DFT results

LiMn₃Fe₃P₄ (P6̄m2, hexagonal), transition: Curie / PBE force theorem, Monte Carlo / Curie temperature by the force theorem 315 K
CsCoFeO₄ (P6₃, hexagonal), transition: Curie / PBE force theorem, Monte Carlo / Curie temperature by the force theorem 1903 K
MnCoP (Pnma, orthorhombic), transition: Curie / PBE force theorem, Monte Carlo / Curie temperature by the force theorem 845 K [experiment: Curie temperature = 583 K]
Co₅H (I4/m, tetragonal), transition: Curie / PBE force theorem, Monte Carlo / Curie temperature by the force theorem 1179 K